DFT (r2SCAN) run on LiAsO3 (space group C2/c) finished: compression modulus = 53 GPa